rev-vdW-DF2 run on bare Ag(111), ordered monolayer of the phosphonic acid C12H11O3P (R-PO(OH)2 → RPO3H* + ½ H2, R = biphenyl-4-yl), 3.47 molecules per nm², 1 per cell (remark: this kind of calculation missed its lab check; such tilts were far too large) finished: chain tilt with respect to the substrate normal = 34 degrees
rev-vdW-DF2 run on bare WC(0001), ending in W, ordered monolayer of the carboxylic acid C11H5F17O2 (R-COOH → RCOO* + ½ H2, R = 1H,1H,2H,2H-perfluorodecyl), 2.73 × 10¹⁴ molecules/cm², 1 per cell (remark: this kind of calculation missed its lab check; such tilts were far too large; a carboxylate has bent over, and binds through its carbon too) finished: chain tilt with respect to the substrate normal = 50 degrees
rev-vdW-DF2 run on bare ZrN(100), ordered monolayer of the thiol C4H10S (R-SH → RS* + ½ H2, R = butyl), 3.18 molecules per nm², 1 per cell (remark: this kind of calculation missed its lab check; such tilts were far too large) finished: chain tilt with respect to the substrate normal = 66 degrees
rev-vdW-DF2 run on bare tetragonal SrTiO3(001), TiO2-ended, ordered monolayer of the amine C8H19N (R-NH2 → RNH2*, R = octyl), 3.3 × 10¹⁴ molecules/cm², 1 per cell (remark: this kind of calculation missed its lab check; such tilts were far too large) finished: chain tilt with respect to the substrate normal = 55 degrees